{"formula": "Mo3TaS6Se2", "sg": "Imm2", "case": "neutral vacancy on the Se sublattice, 24-atom host supercell, chemical potentials taken from the elemental phases", "xc": "optB88-vdW", "remark": "doubtful: it includes the strain energy of another functional's geometry", "E_f [eV]": 2.48}
{"formula": "Ga6Mn2Zr3", "sg": "Pmmn", "case": "substitutional Ge impurity at the Ga site (9-fold site), dopant: Ge, 8.33%", "xc": "DFT (PBEsol)", "cell length a [Å]": 5.325, "unit cell dimension b [Å]": 8.661, "c [Å]": 7.624, "mean distance between the dopant and its 9 nearest neighbours [Å]": 2.722, "ΔV_atom/V_atom [%]": -0.108}
{"formula": "Hg4CdSe4Te", "sg": "Imm2", "case": "substitutional Zn impurity at the Hg site (site 4 of 4), substituted fraction x = 1/12", "xc": "PET-OMat-S (machine-learned potential)", "ΔE_sub [eV]": -0.92}
{"formula": "SnZnNa2O4", "sg": "C2/m", "xc": "SevenNet-0 (machine-learned potential)", "atomic volume [Å³/atom]": 11.9}
{"formula": "Ta3V2C5", "sg": "Immm", "xc": "PET-MAD-S 1.6 (machine-learned potential)", "atomic volume [Å³/atom]": 10.3}
{"formula": "B2NP (11-20)", "sg": "R3m", "case": "t_film = 7.3 Å", "xc": "LAK", "calculated band gap E_g [eV]": 0.72}
{"formula": "SnGe5", "sg": "Imm2", "case": "(010) surface, 6.2 Å film, hydrogen-capped", "xc": "DFT (PBEsol)", "VBM depth below vacuum [eV]": 4.33}
{"formula": "BiKS2 (11-20)", "sg": "R-3m", "case": "t_film = 12.3 Å", "xc": "DFT-LDA", "EA [eV]": 2.89}
{"formula": "cubic diamond (C)", "case": "(111) facet, 4.1 Å thick hydrogen-passivated film", "xc": "DFT-LDA", "calculated band gap E_g [eV]": 3.02, "experiment": "bulk C (diamond, Fd-3m): band gap = 5.3 eV (300 K)"}
{"formula": "B4 MgSe (10-10)", "case": "t_film = 7.3 Å", "xc": "HSE06@PBE", "VBM depth below vacuum [eV]": 6.95}
{"formula": "Sn3SiC4", "sg": "P-43m", "xc": "DFT (PBE)", "m_h* (harmonic average over directions) [m₀]": 0.512, "Voigt–Reuss–Hill shear modulus [GPa]": 99.89, "Hill-averaged Young's modulus [GPa]": 242.8, "Γ-point frequency of the computational cell's topmost phonon branch [1/cm]": 670.6, "mixing energy relative to SiC and SnC in the F-43m structure [meV atom⁻¹]": 68.53, "Poisson's ratio (Voigt–Reuss–Hill average)": 0.215}
{"formula": "GeSi5N8", "sg": "Pm", "case": "neutral N self-interstitial, 28 atoms/cell", "xc": "DFT (r2SCAN)", "net spin magnetisation per cell [μB]": 1, "max. atomic spin moment m_s [μB]": 0.592}